Computed values

With DFT (r2SCAN), we obtain for the recoil ejection of AlF from the surface of initially bare α-Al2O3(0001), then modified (O replaced by 2 F: 10.2 per nm²) (kick along the outward normal to the group AlF as a whole with ligands that it shared with its neighbours, which has 1 Al-O, 3 Al-F and 1 F-Al bonds to the surface and whose Al lies 2.74 Å below the highest atom, 1.37 nm² cell at 0 K) an Al–O internuclear separation for the bond holding it to the surface before the recoil is applied of 1.73 Å, a mean length of its Al-F bonds to the surface before the kick of 1.79 Å, a F–Al internuclear separation for the bond holding it to the surface before the recoil is applied of 1.82 Å, an Al-F interatomic distance within the group, before the kick of 1.79 Å, a Σq_Bader of the group before the kick of 1.68 e and a Bader effective charge of the struck aluminum atom before momentum transfer of 2.53 e.